Within DFT (PBEsol), the neutral nitrogen vacancy (site 2 of 3) in monoclinic AlB3N3As [Pm, #6] (relative to the pure elements, supercell of 32 atoms) is found to have an E_form of 3.60 eV.